When orthorhombic Al2F8KRb (Cmmm) is calculated with DFT (PBEsol), the conduction-band effective mass is 0.51 m_e.
We ran SevenNet-l3i5 (machine-learned potential) on orthorhombic CHf3N2 (Immm) and found that its volume is 12.0 Å3/atom.